First-principles data

[HISS] Ga2IrSr2(010) (#12), thickness t = 8.7 Å (remark: doubtful: it includes the strain energy of another functional's geometry): γ_surf = 0.8 J m⁻²
[r2SCAN meta-GGA] MoNi2Si2 (P4/mbm), (100) surface, 10.1 Å film: γ_surf = 2.4 J m⁻²
[PET-OMat-S (machine-learned potential)] Zn6NiIrBa2(11-20) (#166), thickness t = 6.6 Å: γ_surf = 0.8 J m⁻²
[r2SCAN meta-GGA] Ni3PdPtFe5(010) (#38), thickness t = 7.2 Å (remark: doubtful: it includes the strain energy of another functional's geometry): γ_surf = 2.3 J m⁻²
[DFT (PBEsol)] B2PSb (R3m), (11-20) surface, 5.2 Å film: γ_surf = 1.3 J m⁻²
[PET-OMat-S (machine-learned potential)] Ge3Te4(010) (#12), thickness t = 9.9 Å (remark: doubtful: the cells may differ in a second way, such as a distortion that only some of them made, so their differences needn't come from the stated change): γ_surf = 0.1 J m⁻²
[r2SCAN meta-GGA] MgSrSi(100) (#62), thickness t = 15.5 Å: γ_surf = 1.2 J m⁻²
[DFT-LDA] AlCu2Ni(100) (#119), thickness t = 9.1 Å: γ_surf = 2.4 J m⁻²
[DFT (PBEsol)] Al9Nb2Ta(100) (#12), thickness t = 4.3 Å: γ_surf = 2.4 J m⁻²
[r2SCAN meta-GGA] SrMgCu2Ga2 (P-3m1), (11-20) surface, 8.5 Å film: γ_surf = 1.0 J m⁻²
[r2SCAN meta-GGA] Ga4P3Sb (I-42m), (100) surface, 11.2 Å film (remark: doubtful: it includes the strain energy of another functional's geometry): γ_surf = 1.3 J m⁻²
[MACE-MPA-0+D3(BJ) (machine-learned potential)] SnCaTeO6(11-20) (#149), thickness t = 7.9 Å: γ_surf = 1.5 J m⁻²
[DFT (PBEsol)] BaPd2Al (Pmmn), (010) surface, 10.4 Å film: γ_surf = 1.1 J m⁻²
[HSE06 hybrid DFT] Sr4S3 (R-3m), (10-11) surface, 10.9 Å film (remark: doubtful: it includes the strain energy of another functional's geometry): γ_surf = 0.8 J m⁻²
[r2SCAN meta-GGA] CdCs2AsH(100) (#11), thickness t = 14.5 Å: γ_surf = 0.1 J m⁻²
[HSE06 hybrid DFT] Al2WV3C2(11-20) (#156), thickness t = 5.8 Å (remark: doubtful: it includes the strain energy of another functional's geometry): γ_surf = 3.0 J m⁻²